First-principles data

LAK gives a (110) surface slab of gallium nitride (roughly 8 Å in thickness, outermost Ga sites occupied by In) an E<sub>vac</sub> − E<sub>CBM</sub> of 4.49 eV. DFT (r2SCAN) gives InGaNSb(11-20) surface [#156] (slab thickness = 5.8 Å) an E<sub>vac</sub> − E<sub>CBM</sub> of 4.63 eV. r²SCAN+rVV10 gives the (010) surface of HfSnO4 [Cmmm] (10.4 Å film) an E<sub>vac</sub> − E<sub>CBM</sub> of 5.28 eV. hybrid DFT (HSE06) gives a (001) film of KCl (about 12 Å thick, with Na for the outermost K) an E<sub>vac</sub> − E<sub>CBM</sub> of 1.79 eV.